Calculated properties

Within r²SCAN, CaMgPd6 in P4/mmm is found to have a magnetic moment of 0.0 μB per atom.

Within DD-r2SCANH with spin-orbit coupling, sulvanite-type copper tantalum sulfide in P-43m is found to have a DD-r²SCANH Eg(min. direct) − Eg(fundamental) of 0.54 eV.

Within r²SCAN, La3Mg2Sb3O14 in R-3m is found to have a calculated direct gap Eg^dir of 3.66 eV.

the (0001) BaLaCu3 surface in R-3m was studied in r²SCAN, where its vacuum work function equals 2.6 eV.

Ca4Bi2Te in I-42d was studied in r2SCAN+rVV10, where its atomic volume equals 31 Å^3/atom.

GaSe containing 10^17.5 Cd atoms/cm³, grown at 700 °C and anion richness 1 (0 = anion-poor, 1 = anion-rich) was studied in VASP (PBEsol), where its log₁₀ of the free-hole density nh in cm⁻³ equals 17.39, its log10 of the compensating charge concentration in cm⁻³ equals 15.63, its solid solubility as log10(atoms/cm³) equals 17.76 and its dopant supersaturation equals -0.0558 eV.

Within r²SCAN, the (112) BaPd2As2 surface in I4/mmm is found to have a vacuum work function of 3.7 eV.

Within r²SCAN, the (110) CuZnS2 surface in I-42d is found to have a vacuum work function of 6.0 eV.